Computed values

| Compound | Space group | System | Theory | Remark | Frequency of the lowest phonon-scattering resonance, sharp or broad, determined from scattering phase shifts [THz] |
|---|---|---|---|---|---|
| GaAs | - | Taᵢ center, charge +2, 3 unpaired electrons | PBEsol (partly with r²SCAN force constants) + T-matrix | not checked against measurements; the defect's scattering is probably a little low; a charged defect's resonance can depend on the cell's size; leaves out scattering by the defect's spin or reorientation | 2.0 |
| monoclinic ZrO₂ | P2₁/c, monoclinic | Ge_Zr center, neutral | PBEsol (partly with r²SCAN force constants) + T-matrix | not checked against measurements; the host's anharmonic force constants fit less well than usual | 6.6 |
| GaP | - | Cl_P center, charge +2 | PBEsol (partly with r²SCAN force constants) + T-matrix | not checked against measurements; the defect's scattering is probably a little low; a charged defect's resonance can depend on the cell's size | 2.4 |
| α-Ga₂O₃ | - | P_Ga center, charge +2 | r²SCAN + T-matrix | not checked against measurements; the defect's scattering is probably a little low; a charged defect's resonance can depend on the cell's size | 3.5 |
| ZnO | - | Sc_Zn center, charge +1 | r²SCAN + T-matrix | not checked against measurements; the defect's scattering is probably a little low; a charged defect's resonance can depend on the cell's size | 2.7 |
| monoclinic HfO₂ | P2₁/c, monoclinic | P_O center, threefold O site, charge +5, P relaxed off the site, like an interstitial beside a vacancy | PBEsol (partly with r²SCAN force constants) + T-matrix | not checked against measurements; the defect's scattering is probably a little low; a charged defect's resonance can depend on the cell's size; the host's anharmonic force constants fit less well than usual | 2.9 |
| 4H-SiC | - | Ca_C center, 4H polytype, hexagonal (h) C site, charge -1, 1 unpaired electron, Ca relaxed off the site | r²SCAN + T-matrix | not checked against measurements; the defect's scattering is probably a little low; a charged defect's resonance can depend on the cell's size; leaves out scattering by the defect's spin or reorientation; rough, as an atom is too loosely held to be harmonic; its structure depends on the supercell's size | 2.0 |
| ZnInGaO₄ | R3m, rhombohedral | B_In center, ordered model, neutral, B relaxed off the site, like an interstitial beside a vacancy | PBEsol (partly with r²SCAN force constants) + T-matrix | not checked against measurements; the real, disordered material conducts heat much less well | 2.3 |
| C | Fd-3m | Ba on C's site, neutral | PBEsol (partly with r²SCAN force constants) + T-matrix | not checked against measurements; from a small supercell, whose images affect the defect strongly | 5.2 |
| Si | - | Wᵢ center, neutral | HSE06 (partly with r²SCAN force constants) + T-matrix | not checked against measurements; from a small supercell, whose images affect the defect strongly | 5.5 |
| wurtzite GaN | P63mc | Ir on Ga's site, charge +2 | r²SCAN + T-matrix | not checked against measurements; the defect's scattering is probably a little low; a charged defect's resonance can depend on the cell's size | 2.5 |
| MgO | - | Mn_Mg center, charge +2, 3 unpaired electrons | PBEsol (partly with r²SCAN force constants) + T-matrix | not checked against measurements; the defect's scattering is probably a little low; a charged defect's resonance can depend on the cell's size; leaves out scattering by the defect's spin or reorientation | 11 |
| sapphire (Al₂O₃) | - | Fe_Al center, charge +2, 3 unpaired electrons | HSE06 (partly with r²SCAN force constants) + T-matrix | not checked against measurements; the defect's scattering is probably a little low; a charged defect's resonance can depend on the cell's size; leaves out scattering by the defect's spin or reorientation | 10 |
| beta-Si3N4 | P63/m | vacancy on N's site, 2c (on the threefold axis) N site, charge +1 | PBEsol (partly with r²SCAN force constants) + T-matrix | not checked against measurements; the defect's scattering is probably a little low; a charged defect's resonance can depend on the cell's size; this method makes the pure crystal's conductivity far too high; a lower structure may have been missed; this charge state may not be the stable one | 4.3 |
| Ge | - | Asᵢ center, charge -1 | r²SCAN + T-matrix | not checked against measurements; rough, as an atom is too loosely held to be harmonic | 1.2 |
| zinc-blende AlAs | F-43m | B on As's site, charge -2 | r²SCAN + T-matrix | not checked against measurements; the defect's scattering is probably a little low; a charged defect's resonance can depend on the cell's size | 4.5 |
| rutile GeO₂ | P4₂/mnm, tetragonal | O vacancy, charge +2 | HSE06 (partly with r²SCAN force constants) + T-matrix | not checked against measurements; the defect's scattering is probably a little low; a charged defect's resonance can depend on the cell's size; a lower structure may have been missed; this charge state may not be the stable one | 4.2 |